Calculated properties

diffusion of the Al self-interstitial in bulk corundum Al2O3, charge +3; HSE06 (remark: the same calculation in r2SCAN missed its lab check; no finite-size charge correction); migration barrier: 1.39 eV
Ir1 O2 in P4$_{2}$/mnm, #136, Au diffusion via vacancies, on Ir's site, paired with a vacancy of Ir; RPBE on r²SCAN geometries (remark: not checked against measurements; a structure wasn't relaxed in its final electronic state; activation energies built on it missed their lab check); migration barrier (within the (001) plane): 3.87 eV; upper bound on the migration barrier (in all three dimensions): 4.14 eV; top of the highest hop in which the guest moves (above the lowest guest-vacancy pair): 3.24 eV